First-principles data

[hybrid DFT (HSE06)] O_i in a-In-Ga-Zn-O (In:Ga:Zn = 2:3:1), site hosting a peroxide anion at net defect charge 0, cation–O distances 1.97 Å (Ga), 2.33 and 2.57 Å (both In) for one atom, 2.28 and 2.43 Å (both In) for the other (remark: a learned potential made the glass; not checked against measurements, and a related check on crystals missed; one site in one model): (0/2-) level relative to the valence band maximum = 1.64 eV
[HISS] rutile GeO2 (P42/mnm), Rh substituting for Ge, spin magnetic moments of 1 and 0 μB in charge states 0 and -1, respectively (remark: this method missed its lab check): (0/1-) level relative to the valence band maximum = 2.26 eV, (0/1-) level's depth below the conduction band minimum = 2.78 eV
[DFT (r2SCAN)] wurtzite GaN (P63mc), Zn on Ga's site next to a vacancy of Ga, net spin 3 μB at charge -1 and 2 μB at charge -2 (remark: the spin is unsure; the pair isn't bound at some charges; this method missed its lab check): (1-/2-) level relative to the valence band maximum = 1.23 eV, (1-/2-) level's depth below the conduction band minimum = 1.13 eV
[G0W0 from r2SCAN + r2SCAN relaxation energies] ordered Hf0.5Zr0.5O2 (P21), interstitial Co, chemically ordered alloy (remark: a lower state may be missing; less sure for a partly filled d or f shell; the host's gap may be too narrow; not converged with the cell's size; not checked against measurements): (3+/2+) level relative to the valence band maximum = 1.93 eV, (0/1-) level relative to the valence band maximum = 4.71 eV
[DFT (r2SCAN)] HfSiO4 (I41/amd), complex formed by Ti substituting for Hf and interstitial H, lowest-energy configuration for each charge state (remark: the pair may not be bound; not checked against measurements): (0/2-) level relative to the valence band maximum = 4.35 eV, shift per unit pressure of the (0/-2) defect level measured from the valence band edge, ET − EV = 8 meV/GPa, shift per unit pressure of the (0/-2) trap depth measured from the conduction band edge, EC − ET = 17 meV/GPa
[DD-r2SCAN] θ-Al2O3 (C2/m), complex formed by Si substituting for Al and Si substituting for Al, lowest-energy configuration for each charge state (remark: its two charges lie on unlike sites or axes; not checked against measurements): (0/2-) level relative to the valence band maximum = 7.67 eV, shift per unit pressure of the (0/-2) defect level measured from the valence band edge, ET − EV = 53 meV/GPa, shift per unit pressure of the (0/-2) trap depth measured from the conduction band edge, EC − ET = -8 meV/GPa
[HISS] GaP, Ta substituting for Ga, spin magnetic moments of 0 and 1 μB in charge states +2 and +1, respectively (remark: this method missed its lab check): (2+/1+) level relative to the valence band maximum = 0.34 eV, (2+/1+) level's depth below the conduction band minimum = 2.20 eV
[HISS] monoclinic ZrO2, Ag substituting for Zr, spin magnetic moments of 1 and 0 μB in charge states 0 and -1, respectively (remark: one charge is never the lowest (negative U); the same atoms are lower as another defect; this method missed its lab check): (0/1-) level relative to the valence band maximum = 1.64 eV, (0/1-) level's depth below the conduction band minimum = 4.50 eV
[hybrid DFT (HSE06)] monoclinic Ga2O3, Bi substituting for Ga, 6-fold O-coordinated Ga site, mean distance 2.00 Å, total magnetic moment 1 μB for q = +1 and 0 μB for q = 0: (1+/0) level relative to the valence band maximum = 2.09 eV, (1+/0) level's depth below the conduction band minimum = 2.12 eV
[hybrid DFT (HSE06)] monoclinic HfO2 (P21/c), complex formed by N substituting for O and Sc substituting for Hf, lowest-energy configuration for each charge state (remark: the pair may not be bound; its two charges lie on unlike sites or axes; not checked against measurements): (1+/2-) level relative to the valence band maximum = 2.14 eV, shift per unit pressure of the (+1/-2) defect level measured from the valence band edge, ET − EV = 5 meV/GPa, shift per unit pressure of the (+1/-2) trap depth measured from the conduction band edge, EC − ET = -4 meV/GPa
[r2SCAN with HSE06 band edges] ordered Ga0.125Al0.875N (Cm), Mn substituting for Al, alloy with ordered site occupancy, 4b crystallographic site with 4 adjacent nitrogen atoms, 1.89 Å away on average (remark: less sure for a partly filled d or f shell; the host's gap may be too narrow; this method missed its lab check): (2+/1+) level relative to the valence band maximum = 1.12 eV, (2+/1+) level's depth below the conduction band minimum = 4.11 eV, (1+/0) level relative to the valence band maximum = 1.71 eV, (1+/0) level's depth below the conduction band minimum = 3.52 eV, (0/1-) level relative to the valence band maximum = 2.65 eV, (0/1-) level's depth below the conduction band minimum = 2.57 eV
[DFT (r2SCAN)] BN (F-43m), Fe substituting for B, overall spin moment 4 μB when the defect charge is +1, 5 μB when it is 0, metastable arrangement when it is +1 (remark: a lower electronic state was found; this method missed its lab check): (1+/0) level relative to the valence band maximum = 0.43 eV, (1+/0) level's depth below the conduction band minimum = 4.57 eV
[DFT (r2SCAN)] O at an interstitial site in amorphous In-Ga oxide (In:Ga = 1:1 at. ratio), site hosting a peroxo group at defect charge 0, one O having Ga and In neighbors at 1.94 and 2.27 Å respectively, its partner two Ga at 1.89 and 2.07 Å (remark: a learned potential made the glass; not checked against measurements, and a related check on crystals missed; one site in one model): (0/2-) level relative to the valence band maximum = 1.11 eV
[G0W0 from r2SCAN + r2SCAN+rVV10 relaxation energies] 2H-MoSe2, Er substituting for Mo (remark: a charge may not be stable; not converged with the cell's size; not checked against measurements; 4f levels left out): (2-/3-) level relative to the valence band maximum = 1.30 eV
[DFT (r2SCAN)] MgO, complex formed by Sc substituting for Mg and Ti substituting for Mg, lowest-energy configuration for each charge state (remark: the pair may not be bound; not checked against measurements): (2+/1+) level relative to the valence band maximum = 3.50 eV, shift per unit pressure of the (+2/+1) defect level measured from the valence band edge, ET − EV = -6 meV/GPa, shift per unit pressure of the (+2/+1) trap depth measured from the conduction band edge, EC − ET = 67 meV/GPa
[r2SCAN with HSE06 band edges] orthorhombic PbZrO3, interstitial Ru (remark: a lower state may be missing; less sure for a partly filled d or f shell; a charge may not be stable; the host's gap is unsure): (2-/4-) level relative to the valence band maximum = 3.69 eV, (2-/4-) level's depth below the conduction band minimum = 0.17 eV